Computed values

Calculations on an ordered monolayer of the sulfonic acid C18H38O3S (R-SO3H → RSO3* + ½ H2, R = octadecyl) on pristine Ir(111) (3.93 molecules/nm², 1 per cell) with r²SCAN+rVV10 on rev-vdW-DF2 geometries (remark: not checked against measurements; a thicker slab probably binds a little more strongly) yield a per-molecule reaction energy ΔEr (from the uncoated surface and gaseous reactant, ΔEr < 0 favorable) of -2.67 eV. With r²SCAN+rVV10 on rev-vdW-DF2 geometries, we obtain for an ordered monolayer of the thiol C7H8S (R-SH → RS* + H*, R = benzyl, H* on a surface anion) on pristine m-WO₃(001) (1.84 molecules/nm², 1 per cell) (remark: not checked against measurements; protons moved, so the layer isn't quite the equation's product) a per-molecule reaction energy ΔEr (from the uncoated surface and gaseous reactant, ΔEr < 0 favorable) of -1.26 eV. Calculations on an ordered monolayer of the alkyne C20H38 (R-C≡CH → RCC* + ½ H2, R = octadecyl) on pristine Ta(110) (5.21 molecules/nm², 2 per cell) with BEEF-vdW on rev-vdW-DF2 geometries (remark: not checked against measurements) yield a per-molecule reaction energy ΔEr (from the uncoated surface and gaseous reactant, ΔEr < 0 favorable) of -4.62 eV and a WF of the uncoated surface of 5.01 eV. Calculations on an ordered monolayer of the alkyne C12H5F17 (R-C≡CH → RCC* + ½ H2, R = 1H,1H,2H,2H-perfluorodecyl) on bare TiN(100) (3.2 molecules per nm², 2 per cell) with r²SCAN+rVV10 on rev-vdW-DF2 geometries (remark: not checked against measurements) yield a per-molecule reaction energy ΔEr (from the uncoated surface and gaseous reactant, ΔEr < 0 favorable) of -1.29 eV and a WF of the uncoated surface of 2.79 eV. With r²SCAN+rVV10 on rev-vdW-DF2 geometries, we obtain for an ordered monolayer of the phosphonic acid C10H6F17O3P (R-PO(OH)2 → RPO3H* + H*, R = 1H,1H,2H,2H-perfluorodecyl, H* on a surface anion) on clean rutile SnO₂(110) slab (2.33 molecules/nm², 1 per cell) (remark: not checked against measurements; sensitive to the slab's thickness; protons moved, so the layer isn't quite the equation's product) a per-molecule reaction energy ΔEr (from the uncoated surface and gaseous reactant, ΔEr < 0 favorable) of -5.05 eV. Calculations on an ordered monolayer of the sulfonic acid C6H6O3S (R-SO3H → RSO3* + H*, R = phenyl, H* on a surface anion) on bare GaN(10-10) surface (4.06 molecules/nm², 2 per cell) with rev-vdW-DF2 (remark: not checked against measurements) yield a per-molecule reaction energy ΔEr (from the uncoated surface and gaseous reactant, ΔEr < 0 favorable) of -3.65 eV and a monolayer formation energy per unit area from the uncoated surface and the gas (negative if favourable) of -14.8 eV/nm². With r²SCAN+rVV10 on rev-vdW-DF2 geometries, we obtain for an ordered monolayer of the phosphonic acid C12H27O3P (R-PO(OH)2 → RPO3H* + H*, R = dodecyl, H* on a surface anion) on bare AlN(10-10) surface (4.32 molecules/nm², 2 per cell) (remark: not checked against measurements; protons moved, so the layer isn't quite the equation's product; the molecules pull a cation off the surface, and may etch it) a per-molecule reaction energy ΔEr (from the uncoated surface and gaseous reactant, ΔEr < 0 favorable) of -6.91 eV. With rev-vdW-DF2, we obtain for an ordered monolayer of the phosphonic acid C8H19O3P (R-PO(OH)2 → RPO3* + H2, R = octyl) on bare NiAl(110) surface (4.33 molecules/nm², 1 per cell) (remark: not checked against measurements) a per-molecule reaction energy ΔEr (from the uncoated surface and gaseous reactant, ΔEr < 0 favorable) of -2.75 eV, a monolayer formation energy per unit area from the uncoated surface and the gas (negative if favourable) of -11.9 eV/nm² and a WF of the uncoated surface of 4.97 eV. Calculations on an ordered monolayer of the carboxylic acid C12H24O2 (R-COOH → RCOO* + ½ H2, R = undecyl) on pristine Ag(111) (3.97 molecules/nm², 2 per cell) with optB88-vdW on rev-vdW-DF2 geometries (remark: not checked against measurements) yield a per-molecule reaction energy ΔEr (from the uncoated surface and gaseous reactant, ΔEr < 0 favorable) of -1.56 eV. With r²SCAN+rVV10 on rev-vdW-DF2 geometries, we obtain for an ordered monolayer of the carboxylic acid C13H23F3O2 (R-COOH → RCOO* + ½ H2, R = 12,12,12-trifluorododecyl) on pristine Ni(111) (3.85 molecules/nm², 1 per cell) (remark: not checked against measurements) a per-molecule reaction energy ΔEr (from the uncoated surface and gaseous reactant, ΔEr < 0 favorable) of -2.15 eV and a WF of the uncoated surface of 5.00 eV. With r²SCAN+rVV10 on rev-vdW-DF2 geometries, we obtain for an ordered monolayer of the thiol C12H26S (R-SH → RS* + ½ H2, R = dodecyl) on adsorbate-free β-phase Mo₂N(001) (3.69 molecules/nm², 2 per cell) (remark: not checked against measurements; r2SCAN+rVV10's magnetism here may be an artefact; the uncoated surface has a lower, rebuilt form) a per-molecule reaction energy ΔEr (from the uncoated surface and gaseous reactant, ΔEr < 0 favorable) of -3.13 eV. With r²SCAN+rVV10 on rev-vdW-DF2 geometries, we obtain for an ordered monolayer of the thiol C12H26S (R-SH → RS* + ½ H2, R = dodecyl) on bare ZrN(100) surface (3.82 molecules/nm², 2 per cell) (remark: not checked against measurements) a per-molecule reaction energy ΔEr (from the uncoated surface and gaseous reactant, ΔEr < 0 favorable) of -3.10 eV and a WF of the uncoated surface of 2.29 eV. With optB88-vdW on rev-vdW-DF2 geometries, we obtain for an ordered monolayer of the alcohol C10H5F17O (R-OH → RO* + ½ H2, R = 1H,1H,2H,2H-perfluorodecyl) on pristine Ru(0001) (2.65 molecules/nm², 1 per cell) (remark: not checked against measurements) a per-molecule reaction energy ΔEr (from the uncoated surface and gaseous reactant, ΔEr < 0 favorable) of -1.97 eV. Calculations on an ordered monolayer of the carboxylic acid C9H18O2 (R-COOH → RCOO* + ½ H2, R = octyl) on bare Al(111) (4.84 molecules per nm², 1 per cell) with r²SCAN+rVV10 on rev-vdW-DF2 geometries (remark: not checked against measurements; a thicker slab binds a little more weakly) yield a per-molecule reaction energy ΔEr (from the uncoated surface and gaseous reactant, ΔEr < 0 favorable) of -2.35 eV. Calculations on an ordered monolayer of the amine C4H11N (R-NH2 → RNH2*, R = butyl) on bare wurtzite ZnO(10-10) (4.47 molecules per nm², 3 per cell) with rev-vdW-DF2 (remark: not checked against measurements) yield a per-molecule reaction energy ΔEr (from the uncoated surface and gaseous reactant, ΔEr < 0 favorable) of -1.53 eV and a monolayer formation energy per unit area from the uncoated surface and the gas (negative if favourable) of -6.8 eV/nm². Calculations on an ordered monolayer of the carboxylic acid C19H38O2 (R-COOH → RCOO* + ½ H2, R = octadecyl) on bare WC(0001), ending in W (4.55 molecules/nm², 1 per cell) with BEEF-vdW on rev-vdW-DF2 geometries (remark: not checked against measurements; a carboxylate has bent over, and binds through its carbon too) yield a per-molecule reaction energy ΔEr (from the uncoated surface and gaseous reactant, ΔEr < 0 favorable) of -2.46 eV. With rev-vdW-DF2, we obtain for an ordered monolayer of the carboxylic acid C8H8O2 (R-COOH → RCOO* + ½ H2, R = benzyl) on pristine W(110) (4.72 molecules/nm², 2 per cell) (remark: not checked against measurements; a carboxylate has bent over, and binds through its carbon too) a per-molecule reaction energy ΔEr (from the uncoated surface and gaseous reactant, ΔEr < 0 favorable) of -2.61 eV and a monolayer formation energy per unit area from the uncoated surface and the gas (negative if favourable) of -12.3 eV/nm². Calculations on an ordered monolayer of the carboxylic acid C7H5F9O2 (R-COOH → RCOO* + ½ H2, R = 1H,1H,2H,2H-perfluorohexyl) on pristine Au(111) (2.75 molecules/nm², 1 per cell) with r²SCAN+rVV10 on rev-vdW-DF2 geometries (remark: not checked against measurements; without the herringbone reconstruction) yield a per-molecule reaction energy ΔEr (from the uncoated surface and gaseous reactant, ΔEr < 0 favorable) of -0.31 eV and a WF of the uncoated surface of 5.28 eV. Calculations on an ordered monolayer of the carboxylic acid C13H26O2 (R-COOH → RCOO* + H*, R = dodecyl, H* on a surface anion) on bare RuO₂(110) surface (5.1 molecules/nm², 2 per cell) with rev-vdW-DF2 (remark: not checked against measurements; r2SCAN+rVV10's magnetism here may be an artefact; not every molecule is bonded to the surface; protons moved, so the layer isn't quite the equation's product; without spin, though the layer may be magnetic) yield a per-molecule reaction energy ΔEr (from the uncoated surface and gaseous reactant, ΔEr < 0 favorable) of -2.74 eV and a monolayer formation energy per unit area from the uncoated surface and the gas (negative if favourable) of -14.0 eV/nm². With rev-vdW-DF2, we obtain for an ordered monolayer of the thiol C11H24OS (R-SH → RS* + ½ H2, R = 11-hydroxyundecyl) on bare RuAl(110) surface (3.19 molecules/nm², 2 per cell) (remark: not checked against measurements; r2SCAN+rVV10's magnetism here may be an artefact) a per-molecule reaction energy ΔEr (from the uncoated surface and gaseous reactant, ΔEr < 0 favorable) of -3.03 eV, a monolayer formation energy per unit area from the uncoated surface and the gas (negative if favourable) of -9.7 eV/nm² and a WF of the uncoated surface of 4.95 eV. With optB88-vdW on rev-vdW-DF2 geometries, we obtain for an ordered monolayer of the amine C6H7N (R-NH2 → RNH2*, R = phenyl) on pristine Rh(111) (4.6 molecules/nm², 2 per cell) (remark: not checked against measurements; not every molecule is bonded to the surface) a per-molecule reaction energy ΔEr (from the uncoated surface and gaseous reactant, ΔEr < 0 favorable) of -1.26 eV. Calculations on an ordered monolayer of the amine C4H11N (R-NH2 → RNH2*, R = butyl) on pristine Pd(111) (4.36 molecules/nm², 2 per cell) with optB88-vdW on rev-vdW-DF2 geometries (remark: not checked against measurements; r2SCAN+rVV10's magnetism here may be an artefact) yield a per-molecule reaction energy ΔEr (from the uncoated surface and gaseous reactant, ΔEr < 0 favorable) of -1.28 eV.